Compound & Symmetry & Case & Functional & Remark & Result & expt. \\
\hline
Fe2 Ni5 Pt1 & No. 25 & +1% uniaxial strain along [001] & PBEsol & - & magnetic moment 1.2 μB per atom & - \\
C2 Mo3 N4 Nb3 & No. 164 & - & PET-MAD-S 1.6 (machine-learned potential) & - & lowest optical phonon at the zone centre (negative if imaginary) 89.50 cm⁻¹ & - \\
silica (SiO₂) & No. 139 & - & r2SCAN & - & lattice constant a 8.941 Å; lattice constant c 5.233 Å; density 1.908 g/cm³; mean distance to the nearest neighbour 1.603 Å; shortest distance from Si to its first shell of neighbours 1.601 Å; longest distance from Si to its first shell of neighbours 1.608 Å & SiO2 (hexagonal): density 2650 kg/m³ (298 K) \\
Ni1 Pd1 & No. 187 & - & PBEsol & - & density 10.75 g/cm³; mean distance to the nearest neighbour 2.590 Å; lattice constant a 2.657 Å; lattice constant c 4.174 Å; mean distance from the Pd site to its 12 nearest neighbours 2.623 Å & - \\
Al3 Au1 Hf2 & No. 166 & +1.2% biaxial strain in the (11-20) plane & MACE-MPA-0 (machine-learned potential) & - & volume 18 Å³ per atom & - \\
Co1 Si4 Ti1 & No. 38 & - & SevenNet-l3i5 (machine-learned potential) & - & volume 13 Å³ per atom & - \\
8H-SiC & P63mc & -1.5% biaxial strain in the (10-10) plane & PBEsol & - & hole mass (harmonic mean over directions) 0.582 m_e; mean in-plane stress, positive in tension -8.597 GPa & unstrained SiC (phase not stated): hole mass 1 m_e \\
S3 Se1 Sn1 Ti1 & No. 156 & - & rVV10 & - & bulk modulus 37 GPa & - \\
Lu1 O7 Sc1 Si2 & No. 5 & +0.8% biaxial strain in the (010) plane & PBEsol & - & energy relative to the unstrained cell 1.146 meV/atom; mean in-plane stress, positive in tension 2.154 GPa & - \\
Cu4In3GaO8 & C2/m & - & MACE-MPA-0+D3(BJ) (machine-learned potential) & - & volume 13 Å³ per atom & - \\
Fe2 K1 P2 & No. 139 & - & MACE-MPA-0 (machine-learned potential) & doubtful: it relaxed to a cell whose proportions differ from the given one's by over 8% & volume 18 Å³ per atom & - \\
Cr1 Re2 & No. 164 & -2.4% biaxial strain in the (10-10) plane & r2SCAN & - & calculated band gap 0.0 eV & - \\
tungsten ditelluride (WTe₂) & - & isolated sheet, +3% biaxial strain in its plane & MACE-MPA-0 (machine-learned potential) & without LO-TO splitting & highest zone-center phonon 225 cm⁻¹ & - \\
Ag1 Al4 Cu11 & No. 115 & - & PBE & - & lattice constant a 3.689 Å; lattice constant c 15.28 Å; density 7.302 g/cm³; mean distance to the nearest neighbour 2.609 Å; shortest distance from Ag to its first shell of neighbours 2.609 Å; longest distance from Ag to its first shell of neighbours 2.755 Å & - \\
α-gallium oxide & No. 167 & - & PBEsol & - & lattice constant a 5.006 Å; lattice constant c 13.46 Å; density 6.394 g/cm³; mean distance to the nearest neighbour 1.932 Å & a = 4.982, c = 13.439 Å (corundum), density 6.44 g/cm³ (alpha) \\
Ba2 O6 Sn1 Ti1 & No. 225 & -1.2% biaxial strain in the (001) plane & PBEsol & without LO-TO splitting & highest zone-center phonon 775 cm⁻¹ & - \\